Zr₃ZnO (space group Cmcm) by LDA -> modulus of elasticity in shear 75 GPa, Young's modulus 194 GPa
Co₇Si₁₆Sb (space group Fm3̄m) by r2SCAN -> volume per atom 13.4 Å³/atom